DFT results

Crystal & System & Functional & Remark & Segregation energy from its most stable site in bulk Cu (negative if bound) (most stable site) [eV] \\
\hline
Mg impurity at the fcc Cu Σ9 (114)[1-10] symmetric tilt GB & solute concentration per unit boundary area: 0.92 nm⁻² & DFT (PBEsol) & the same calculation in r2SCAN missed its lab check; a lower structure may exist & -0.51 \\